Calculated properties

| compound | case | method | remark | result |
|---|---|---|---|---|
| gaseous SeHEt⁻ | doublet, in loosely held pieces, anion of: ethylhydridoselenium | ωB97X-D3(BJ) | the ion is at best metastable | Se Hirshfeld charge -0.82 e; unpaired spin population on selenium from Hirshfeld analysis 0.00 |
| gaseous SeI4⁻ | doublet, rearranged, anion of: selenium tetraiodide | ωB97X-D3(BJ) | - | Se Hirshfeld charge 0.00 e; min. signed Hirshfeld charge on one I atom -0.32 e; most positive I net atomic charge by Hirshfeld partitioning -0.18 e; unpaired spin population on selenium from Hirshfeld analysis 0.01; lowest Hirshfeld spin population on a single I atom 0.00; most positive spin population of an individual iodine atom from Hirshfeld analysis 0.50 |
| gaseous SeCl(OiPr) | name: chloro(isopropoxo)selenium | ωB97X-D3(BJ) | - | Se Hirshfeld charge 0.19 e; Cl Hirshfeld charge -0.13 e; Hirshfeld charge of the isopropoxy group -0.07 e |
| gaseous SeHEt⁺ | doublet, cation of: ethylhydridoselenium | ωB97X-D3(BJ) | - | Se Hirshfeld charge 0.59 e; Hirshfeld partial charge on the terminal hydrogen bound to the central selenium 0.12 e; Hirshfeld charge of the ethyl ligand 0.29 e; unpaired spin population on selenium from Hirshfeld analysis 0.89; Hirshfeld spin population on the terminal H atom bonded to the central Se 0.02; Hirshfeld spin pop. on Et 0.09 |
| gaseous SeH(NHMe)⁻ | doublet, in loosely held pieces, anion of: hydrido(methylamido)selenium | ωB97X-D3(BJ) | - | Se Hirshfeld charge -0.77 e; unpaired spin population on selenium from Hirshfeld analysis 0.00 |
| gaseous SeMe(SMe)⁻ | doublet, anion of: (methanethiolato)(methyl)selenium | ωB97X-D3(BJ) | - | Se Hirshfeld charge -0.34 e; Hirshfeld charge on the CH₃ ligand -0.15 e; Hirshfeld charge on the methanethiolato ligand -0.51 e; unpaired spin population on selenium from Hirshfeld analysis 0.50; Hirshfeld spin population of the methyl group 0.03; Hirshfeld spin population on the methanethiolato ligand 0.47 |
| gaseous Se(NMe2)(OH) | name: (dimethylamido)(hydroxo)selenium | ωB97X-D3(BJ) | - | Se Hirshfeld charge 0.18 e; Hirshfeld charge on the NMe2 ligand -0.05 e; Hirshfeld charge on the OH ligand -0.13 e |
| gaseous SeEt2 | name: diethylselenium | ωB97X-D3(BJ) | - | Se Hirshfeld charge -0.02 e; sum of Hirshfeld atomic charges within each ethyl group 0.01 e |
| gaseous SeBr3⁺ | singlet, cation of: selenium tribromide | ωB97X-D3(BJ) | - | Se Hirshfeld charge 0.49 e; Hirshfeld charge on each Br atom 0.17 e |
| gaseous SeOF | name: fluorooxoselenium | ωB97X-D3(BJ) | - | Se Hirshfeld charge 0.46 e; O Hirshfeld charge -0.28 e; F Hirshfeld charge -0.18 e; unpaired spin population on selenium from Hirshfeld analysis 0.57; unpaired spin population on oxygen from Hirshfeld analysis 0.39; unpaired spin population on fluorine from Hirshfeld analysis 0.05 |
| gaseous SeOF⁻ | singlet, anion of: fluorooxoselenium | ωB97X-D3(BJ) | - | Se Hirshfeld charge -0.12 e; O Hirshfeld charge -0.54 e; F Hirshfeld charge -0.34 e |
| gaseous SeH(SMe)⁺ | doublet, cation of: hydrido(methanethiolato)selenium | ωB97X-D3(BJ) | - | Se Hirshfeld charge 0.38 e; Hirshfeld partial charge on the terminal hydrogen bound to the central selenium 0.12 e; Hirshfeld charge on the methanethiolato ligand 0.50 e; unpaired spin population on selenium from Hirshfeld analysis 0.46; Hirshfeld spin population on the terminal H atom bonded to the central Se 0.01; Hirshfeld spin population on the methanethiolato ligand 0.53 |
| gaseous SeCl3⁺ | singlet, cation of: selenium trichloride | ωB97X-D3(BJ) | - | Se Hirshfeld charge 0.61 e; Hirshfeld charge on each Cl atom 0.13 e |
| gaseous SeH(NEtMe) | name: (ethylmethylamido)hydridoselenium | ωB97X-D3(BJ) | - | Se Hirshfeld charge 0.04 e; Hirshfeld partial charge on the terminal hydrogen bound to the central selenium 0.02 e; net charge on the NEtMe moiety from Hirshfeld population analysis -0.06 e |
| gaseous SeH(CF3)⁻ | doublet, anion of: hydrido(trifluoromethyl)selenium | ωB97X-D3(BJ) | - | Se Hirshfeld charge -0.51 e; H Hirshfeld charge -0.01 e; Hirshfeld charge of the trifluoromethyl group -0.48 e; unpaired spin population on selenium from Hirshfeld analysis 0.49; unpaired spin population on hydrogen from Hirshfeld analysis 0.01; Hirshfeld ρ_spin(CF3) 0.49 |
| gaseous SeO2F2⁺ | doublet, cation of: difluorodioxoselenium | ωB97X-D3(BJ) | - | Se Hirshfeld charge 0.97 e; min. signed Hirshfeld charge on one O atom -0.11 e; most positive O net atomic charge by Hirshfeld partitioning 0.10 e; Hirshfeld charge on each F atom 0.02 e; unpaired spin population on selenium from Hirshfeld analysis 0.03; lowest Hirshfeld spin population on a single O atom 0.07 |
| gaseous Se(SH)2 | name: bis(sulfanyl)selenium | ωB97X-D3(BJ) | - | Se Hirshfeld charge 0.04 e; net charge on each mercapto group from Hirshfeld population analysis -0.02 e |
| gaseous Se(OH) | name: hydroxoselenium | ωB97X-D3(BJ) | - | Se Hirshfeld charge 0.05 e; Hirshfeld charge on the OH ligand -0.05 e; unpaired spin population on selenium from Hirshfeld analysis 0.84; OH ligand Hirshfeld spin population 0.16 |
| gaseous SeS2⁻ | doublet, anion of: selenium disulfide | ωB97X-D3(BJ) | - | Se Hirshfeld charge -0.01 e; Hirshfeld charge on each S atom -0.50 e; unpaired spin population on selenium from Hirshfeld analysis 0.43; spin population (Hirshfeld) of each sulfur atom 0.28 |
| gaseous SeH(SiMe3)⁻ | doublet, in loosely held pieces, anion of: hydrido(trimethylsilyl)selenium | ωB97X-D3(BJ) | the ion is at best metastable | Se Hirshfeld charge -0.52 e; unpaired spin population on selenium from Hirshfeld analysis 0.34 |
| gaseous Se(CF3)Cl⁻ | doublet, anion of: chloro(trifluoromethyl)selenium | ωB97X-D3(BJ) | - | Se Hirshfeld charge -0.22 e; Hirshfeld charge of the trifluoromethyl group -0.25 e; Cl Hirshfeld charge -0.53 e; unpaired spin population on selenium from Hirshfeld analysis 0.59; Hirshfeld ρ_spin(CF3) 0.04; unpaired spin population on chlorine from Hirshfeld analysis 0.36 |
| gaseous SeOCl2⁺ | doublet, cation of: dichlorooxoselenium | ωB97X-D3(BJ) | - | Se Hirshfeld charge 0.69 e; O Hirshfeld charge -0.01 e; Hirshfeld charge on each Cl atom 0.16 e; unpaired spin population on selenium from Hirshfeld analysis 0.09; unpaired spin population on oxygen from Hirshfeld analysis 0.79; spin population (Hirshfeld) of each chlorine atom 0.06 |
| gaseous SeEt2⁻ | doublet, in loosely held pieces, anion of: diethylselenium | ωB97X-D3(BJ) | the ion is at best metastable | Se Hirshfeld charge -0.64 e; unpaired spin population on selenium from Hirshfeld analysis 0.00 |
| gaseous SeO2(OH)2 | name: dihydroxodioxoselenium | ωB97X-D3(BJ) | - | Se Hirshfeld charge 0.74 e; Hirshfeld atomic charge of each terminal O bound to the Se centre -0.35 e; Hirshfeld (stockholder) charge on each hydroxo group -0.02 e |